Q: What does r²SCAN+rVV10 on r²SCAN geometries give for cleavage through a sheet of Pb on Ir sites in the (111) plane of Ir (Fm-3m) (3.91 Pb per nm² or 1 per 4 primitive cells of the plane, neutral cell, cut between atomic planes 2.22 Å apart) (remark: not checked against measurements)?
A: The change in the rigid work of separation per Pb atom (from the pure crystal's) is -1.85 eV, the peak traction (in rigid separation, estimated at r2SCAN's peak opening) is 34.9 GPa and the relative change in the peak traction (from the pure crystal's, estimated at r2SCAN's peak opening) is -22.6 %.